Task: estimate the r²SCAN result for TaWB2 (space group Amm2).
Answer: shear modulus μ 216 GPa and Young modulus 532 GPa